SrFI/GaS heterobilayer by r2SCAN+rVV10 with HSE06 band edges (remark: this method failed a lab check: barrier for holes) => VBM of GaS relative to SrFI 0.388 eV
Cr$_{3}$Si in contact with GaP(100) by r2SCAN with HSE06 band edges (remark: this method failed a lab check: a barrier's change between two contacts on one III–V crystal; this method failed a lab check: a barrier's change between two nitrides or other such compounds on Si or Ge) => n-SBH 1.17 eV, p-SBH 1.06 eV
Fe$_{5}$Ni (P-3m1, no. 164) by r²SCAN => shear modulus G 91 GPa, Young's modulus (Y) 235 GPa
hexagonal BN(0001)/orthorhombic BaPdS$_{2}$(010) interface by r2SCAN+rVV10 => W$_{sep}$ 0.366 J m-2, shortest interfacial contact distance 3.15 Å, potential step due to the interface dipole -0.180 eV
NbO$_{6}$Ti$_{2}$ (P-31m, no. 162) by r²SCAN => formation enthalpy -3.10 eV/atom
Pbam Ti9Se2(010) on Im-3m W(100), fit 2 by r2SCAN+rVV10 => W$_{sep}$ 4.23 J m-2, shortest interfacial contact distance 2.48 Å, ΔΦ (Ti$_{9}$Se$_{2}$ relative to W) -0.281 eV
hexagonal WSe$_{2}$(0001) covered by tetragonal CdGeAs$_{2}$(101) by r2SCAN+rVV10 with HSE06 band edges => VBM of CdGeAs$_{2}$ relative to WSe$_{2}$ 0.358 eV, CBM of CdGeAs$_{2}$ relative to WSe$_{2}$ -0.604 eV
monoclinic Nb$_{2}$Se$_{3}$(10-1)/cubic SrTl(110) interface by r2SCAN+rVV10 => W$_{sep}$ 1.14 J m-2, shortest interfacial contact distance 2.97 Å, ΔΦ (Nb$_{2}$Se$_{3}$ relative to SrTl) 1.61 eV
orthorhombic Ag$_{2}$SeO$_{4}$(001) covered by orthorhombic AlInN$_{2}$(100) [wurtzite (11-20)] by r2SCAN+rVV10 with HSE06 band edges => VBM of AlInN$_{2}$ relative to Ag$_{2}$SeO$_{4}$ 0.218 eV, CBM of AlInN$_{2}$ relative to Ag$_{2}$SeO$_{4}$ 0.699 eV
R-3m Cs2O(10-14) on R3m InGaZnO4(11-20) by r2SCAN+rVV10 => W$_{sep}$ 1.31 J m-2, shortest interfacial contact distance 1.88 Å, potential step due to the interface dipole -3.44 eV
cubic LaH$_{2}$(111)/monoclinic Al$_{2}$O$_{3}$(100) interface by r2SCAN+rVV10 (remark: this method failed a lab check: work of separation) => W$_{sep}$ 0.702 J m-2
trigonal Ta$_{2}$C(01-11)/NaTl-type LiGa(110) interface by r2SCAN+rVV10 => W$_{sep}$ 2.21 J m-2, shortest interfacial contact distance 2.04 Å, ΔΦ (Ta$_{2}$C relative to LiGa) 0.484 eV
Co(0001)/LaAlO$_{3}$(10−10) by r2SCAN+rVV10 => interfacial distance 1.54 Å
MoFeP (Pnma) by r²SCAN => K$_{0}$ 284 GPa
Li$_{2}$TeO$_{3}$ homobilayer by r2SCAN+rVV10 => work of separation W$_{sep}$ 0.281 J m-2, k$_{s}$ 40.9 GPa/nm, vertical distance between the layers' facing surface atoms 2.32 Å
fcc Ni(100)/monoclinic BiVO$_{4}$(010) interface by r2SCAN+rVV10 with HSE06 band edges (remark: this method failed a lab check: a barrier's change between two metals on one substrate) => n-SBH 0.606 eV, p-SBH 2.53 eV
fcc Au(111)/tetragonal SnO$_{2}$(110) interface, fit 4 by r2SCAN+rVV10 (remark: this method failed a lab check: work of separation) => W$_{sep}$ 1.02 J m-2
delafossite PtCoO$_{2}$(01-12)/hexagonal InGaO$_{3}$(11-20) interface by r2SCAN+rVV10 with HSE06 band edges (remark: this method failed a lab check: a barrier's change between two metals on one substrate) => n-SBH 0.718 eV, p-SBH 2.58 eV
TiAl(101)/Mg-terminated KMgF$_{3}$(001) by r2SCAN+rVV10 (remark: this method failed a lab check: a work of adhesion's change between two substrates) => W$_{sep}$ 0.600 J m-2, work of adhesion (limited to the metal's work of cohesion) 0.603 J m-2, equilibrium wetting angle θ$_{eq}$ 135 deg
Mo(110)/Sc$_{2}$Si$_{2}$O$_{7}$(111) by r2SCAN+rVV10 with HSE06 band edges => n-SBH 2.03 eV
antifluorite K$_{2}$Te(110)/cubic InP(110) interface by r2SCAN+rVV10 => W$_{sep}$ 0.584 J m-2, shortest interfacial contact distance 2.86 Å, potential step due to the interface dipole -1.74 eV
Fe$_{3}$Ti gate electrode on Al$_{2}$O$_{3}$ by r²SCAN (remark: a learned potential made the glass; this method failed a lab check: effective work function on HfO₂) => effective work function 4.11 eV
cubic NiAl(110)/cubic YPd$_{3}$(110) interface by r2SCAN+rVV10 => W$_{sep}$ 3.65 J m-2, shortest interfacial contact distance 2.43 Å, ΔΦ (NiAl relative to YPd$_{3}$) 0.467 eV
cubic Mo$_{3}$Si(100)/bcc V(100) interface by r2SCAN+rVV10 => W$_{sep}$ 5.14 J m-2, shortest interfacial contact distance 2.50 Å, ΔΦ (Mo$_{3}$Si relative to V) 0.200 eV